SrMg9Zn3 (C2/m) / r²SCAN / plasma frequency 4.71 eV / root mean square (RMS) electron velocity on the Fermi surface 7.10 ×10⁵ m/s / λ × ρ0 17.1 ×10⁻¹⁶ Ω m² / lowest free-carrier plasma energy 4.23 eV / maximum plasma frequency 5.39 eV / ρλ product along the best axis 14.0 ×10⁻¹⁶ Ω m²
CaMg₅Au₂ (Immm) / r²SCAN / plasma frequency 5.85 eV / root mean square (RMS) electron velocity on the Fermi surface 8.37 ×10⁵ m/s / λ × ρ0 12.5 ×10⁻¹⁶ Ω m² / lowest free-carrier plasma energy 5.69 eV / maximum plasma frequency 6.13 eV / ρλ product along the best axis 11.3 ×10⁻¹⁶ Ω m²
Zr₃NiIrAuZn₃ (P-6) / r²SCAN / plasma frequency 3.18 eV / root mean square (RMS) electron velocity on the Fermi surface 3.59 ×10⁵ m/s / λ × ρ0 18.8 ×10⁻¹⁶ Ω m² / lowest free-carrier plasma energy 2.50 eV / maximum plasma frequency 4.22 eV / ρλ product along the best axis 11.0 ×10⁻¹⁶ Ω m²
Co₂PdSe₄ (Fd-3m) / r²SCAN / plasma frequency 2.66 eV / root mean square (RMS) electron velocity on the Fermi surface 3.25 ×10⁵ m/s / λ × ρ0 25.4 ×10⁻¹⁶ Ω m²
Zr6PtSn (Pm-3) / r²SCAN / plasma frequency 3.08 eV / root mean square (RMS) electron velocity on the Fermi surface 2.60 ×10⁵ m/s / λ × ρ0 15.0 ×10⁻¹⁶ Ω m²
Cr₄RuIr (F-43m) / r²SCAN / plasma frequency 4.58 eV / root mean square (RMS) electron velocity on the Fermi surface 3.64 ×10⁵ m/s / λ × ρ0 10.1 ×10⁻¹⁶ Ω m²
ZrTa₈Nb₂ (C2/m) / r²SCAN / plasma frequency 6.14 eV / root mean square (RMS) electron velocity on the Fermi surface 4.37 ×10⁵ m/s / λ × ρ0 6.04 ×10⁻¹⁶ Ω m² / lowest free-carrier plasma energy 5.31 eV / maximum plasma frequency 7.30 eV / ρλ product along the best axis 4.25 ×10⁻¹⁶ Ω m²
Zr₆ZnIn (P4/mmm) / r²SCAN / plasma frequency 3.51 eV / root mean square (RMS) electron velocity on the Fermi surface 3.32 ×10⁵ m/s / λ × ρ0 14.1 ×10⁻¹⁶ Ω m² / lowest free-carrier plasma energy 3.50 eV / maximum plasma frequency 3.52 eV / ρλ product along the best axis 13.9 ×10⁻¹⁶ Ω m²
Ba₂CaSn₆ (P-3m1) / r²SCAN / plasma frequency 3.89 eV / root mean square (RMS) electron velocity on the Fermi surface 6.16 ×10⁵ m/s / λ × ρ0 21.1 ×10⁻¹⁶ Ω m² / lowest free-carrier plasma energy 2.04 eV / maximum plasma frequency 4.55 eV / ρλ product along the best axis 15.8 ×10⁻¹⁶ Ω m²
Sc2Hf6Zr (C2/m) / r²SCAN / plasma frequency 2.90 eV / root mean square (RMS) electron velocity on the Fermi surface 3.04 ×10⁵ m/s / λ × ρ0 18.8 ×10⁻¹⁶ Ω m² / lowest free-carrier plasma energy 2.56 eV / maximum plasma frequency 3.41 eV / ρλ product along the best axis 14.1 ×10⁻¹⁶ Ω m²
Zr₄RhN₂ (Cmcm) / r²SCAN / plasma frequency 3.27 eV / root mean square (RMS) electron velocity on the Fermi surface 3.72 ×10⁵ m/s / λ × ρ0 18.9 ×10⁻¹⁶ Ω m² / lowest free-carrier plasma energy 1.99 eV / maximum plasma frequency 4.10 eV / ρλ product along the best axis 12.6 ×10⁻¹⁶ Ω m²
PrCu2Ge2 (I4/mmm) / r²SCAN / plasma frequency 5.20 eV / root mean square (RMS) electron velocity on the Fermi surface 8.66 ×10⁵ m/s / λ × ρ0 16.2 ×10⁻¹⁶ Ω m² / lowest free-carrier plasma energy 5.17 eV / maximum plasma frequency 5.25 eV / ρλ product along the best axis 14.8 ×10⁻¹⁶ Ω m²